Computed values

[HSE06-D3(BJ)//r2SCAN+rVV10] β-Si3N4(0001) with 6.0 OH and 6.0 NH per nm², reaction O-H* + Hf(OiPr)4 → O-Hf(OiPr)3* + iPrOH (Hf(OiPr)4 = tetraisopropoxohafnium), 1.50 nm² cell (remark: r2SCAN+rVV10 missed its lab check on barriers; the slab has a lower form): activation barrier (from the adsorbed state) = 0.40 eV, transition-state energy (relative to the separated reactants) = -1.26 eV
[HSE06-D3(BJ)//r2SCAN+rVV10] GaN(10-10), with one F on each top Ga and one H on each top N, etch step *GaF + *N + HF(g) + H2O(g) → *GaF-F + *N-H + H2O(g) (HF splitting its H-F bond over GaF and N, with H2O as the proton's relay), 0.99 nm² cell (remark: not checked against measurements): activation barrier (from the adsorbed state) = 2.51 eV, transition-state energy (relative to the separated reactants) = 1.31 eV, reverse barrier (from the adsorbed products) = 0.15 eV
[r2SCAN+rVV10] Cl/Si(100)-(2×1) with Cl-Si-Si-Cl dimers, etch step (*Si)2CCl2 + HCl(g) → (*Si)CHCl2 + *SiCl (HCl breaking the C-Si back bond; once the site has reacted with 1 Cl2; C in place of the reacting Si atom), 1.18 nm² cell (remark: this method missed its lab check on barriers; a lower path may exist; includes the strain of a crowded layer): activation barrier (from the adsorbed state) = 2.18 eV, transition-state energy (relative to the separated reactants) = 2.02 eV, reverse barrier = 2.63 eV, overall barrier (largest rise from any state to a later one) = 2.18 eV
[HSE06-D3(BJ)//r2SCAN+rVV10] otherwise H-saturated Si(001)(2×1), reaction H2O(g) → OH* + H* (dissociative adsorption) at the two atoms of one dimer (bare Ge and bare Ge), 2.36 nm² cell (remark: r2SCAN+rVV10 missed its lab check on barriers): activation barrier (from the adsorbed state) = 0.80 eV, transition-state energy (relative to the separated reactants) = 0.22 eV, reverse barrier = 1.61 eV
[r2SCAN+rVV10] amorphous SiO2 with 4.1 OH per nm², reaction O-H* + WF6 → O-WF5* + HF, 1.45 nm² cell (remark: this method missed its lab check on barriers; one patch of a glass that a learned potential made; the slab has a lower form): activation barrier (from the adsorbed state) = 0.52 eV, transition-state energy (relative to the separated reactants) = -0.05 eV
[ωB97M-V//r2SCAN+rVV10] a-HfO2 (6.7 OH/nm²), reaction OH* + BuNH2 → C4H10N* + H2O (BuNH2 = butylamine), 1.19 nm² cell (remark: r2SCAN+rVV10 missed its lab check on barriers; one patch of a glass that a learned potential made): activation barrier (from the adsorbed state) = 1.41 eV, transition-state energy (relative to the separated reactants) = -0.16 eV
[RPBE//r2SCAN+rVV10] bare anatase TiO2(001), etch step *TiF + HF(g) → *TiF-F + H (on 1 OH) (HF splitting its H-F bond; once the site has reacted with 1 HF), 1.28 nm² cell (remark: not checked against measurements; a barrierless path may exist; a lower path may exist): activation barrier (from the adsorbed state) = 0.88 eV, transition-state energy (relative to the separated reactants) = 0.66 eV, reverse barrier = 0.84 eV
[optB88-vdW//r2SCAN+rVV10] clean Ru(0001), reaction Ru(acac)2(CO)2 → Ru(acac)(CO)2* + acac* (Ru(acac)2(CO)2 = bis(acetylacetonato)dicarbonylruthenium), 1.57 nm² cell (remark: r2SCAN+rVV10 missed its lab check on barriers; a higher saddle may lie on the way; crowded by its periodic images; the adsorbed molecule has a nearly broken bond): activation barrier (from the adsorbed state) = 0.77 eV
[rev-vdW-DF2 on r2SCAN+rVV10 geometries] amorphous CaMgSi2O6, reaction Si-O + H2O → Si-OH + H-O of one molecule with one Si-O bond, at one 1.61 Å bond picked for a low transition state, with the attacked Si bonded to 4 O, and the leaving O to 1 Si and 3 Ca at angles of 94°, 105° and 136° to the bond (remark: barely checked against measurements; a learned potential made the glass; other bonds change too; probably about 0.2 eV too low, to judge by coupled cluster on molecules; the search is unsure in glasses with a metal; the highest of 2 saddles; includes the molecule's move from another atom, where it may react more easily; the attacked bond doesn't fully break): activation barrier (from the molecule's lowest state beside the bond) = 0.92 eV
[HSE06-D3(BJ)//r2SCAN+rVV10 with a ωB97M-V cluster correction] otherwise Cl-saturated Ge(001)(2×1), reaction BH3(g) → BH2* + H* (dissociative adsorption) at the two atoms of one dimer (bare Ge and bare Ge), 2.56 nm² cell (remark: r2SCAN+rVV10 missed its lab check on barriers): activation barrier (from the adsorbed state) = -0.02 eV, transition-state energy (relative to the separated reactants) = -1.31 eV
[rev-vdW-DF2//r2SCAN+rVV10] bare C54-TiSi2(001), reaction C4H10O3P* → C4H10O2P* + O* at a full inhibitor layer of butylphosphonic acid (bound by BuPO3H2 → PC4H10O3* + H*; 3.8 per nm²), 1.57 nm² cell (remark: r2SCAN+rVV10 missed its lab check on layers' densities and losses; a higher saddle may lie on the way; the slab has a lower form): activation barrier = 1.50 eV
[r2SCAN on r2SCAN+rVV10 geometries] non-crystalline Zr2Al2O7, reaction Al-O + H2O → Al-OH + H-O of one molecule with one Al-O bond, at one 1.81 Å bond picked as typical, with the attacked Al bonded to 5 O, and the leaving O to 1 Al and 2 Zr at angles of 112° and 133° to the bond (remark: barely checked against measurements; a learned potential made the glass; other bonds change too; probably about 0.2 eV too low, to judge by coupled cluster on molecules; the search is unsure in glasses with a metal; includes the molecule's move from another atom, where it may react more easily; the attacked bond doesn't fully break; a higher saddle may lie on the way): activation barrier (from the molecule's lowest state beside the bond) = 0.43 eV
[rev-vdW-DF2//r2SCAN+rVV10] clean m-ZrO2(-111), etch step NF3(g) → 2 F (each on 1 Zr) + F (on 2 Zr) + N (on 1 O), which forms NO, where the NO is held as a cation (NF3 breaking its N-F bond), 1.33 nm² cell (remark: not checked against measurements): activation barrier (from the adsorbed state) = 0.17 eV, transition-state energy (relative to the separated reactants) = -0.16 eV, reverse barrier = 4.97 eV, overall barrier (largest rise from any state to a later one) = 0.17 eV
[rev-vdW-DF2//r2SCAN+rVV10] clean GaAs(001)-β2(2×4), reaction AsH2C(CH3)3(g) → AsHC(CH3)3* + H* (dissociative adsorption; AsHC(CH3)3 goes to the Ga atom and H to the As atom) at a threefold atom at the trench's edge and the dimer atom that it bears (bare Ga and bare As), 2.55 nm² cell (remark: r2SCAN+rVV10 missed its lab check on barriers): activation barrier (from the adsorbed state) = 1.02 eV, transition-state energy (relative to the separated reactants) = 0.08 eV, reverse barrier = 0.78 eV
[rev-vdW-DF2//r2SCAN+rVV10] 4H-SiC(000-1) surface covered with H atoms, reaction Al(CH3)3(g) + H* → Al(CH3)2* + CH4(g) (exchange with a surface group; the two bonds swap partners) at a surface C atom, 0.98 nm² cell (remark: not checked against measurements): activation barrier (from the adsorbed state) = 1.34 eV, transition-state energy (relative to the separated reactants) = 0.88 eV, reverse barrier (from the adsorbed products) = 1.73 eV, overall barrier (largest rise from any state to a later one, desorption included) = 1.34 eV
[rev-vdW-DF2//r2SCAN+rVV10] pristine tetragonal SrTiO3(001) with TiO2 termination, etch step *Ti + *OH + HBr(g) → *Ti-Br + H2O(g) (HBr turning OH into H2O, with its Br going to Ti; once the site has reacted with 1 HBr), 1.21 nm² cell (remark: not checked against measurements; a barrierless path may exist; the reference surface relaxed to a lower form): activation barrier (from the adsorbed state) = 0.17 eV, transition-state energy (relative to the separated reactants) = -0.41 eV, reverse barrier (from the adsorbed products) = 0.55 eV, overall barrier (largest rise from any state to a later one, desorption included) = 0.73 eV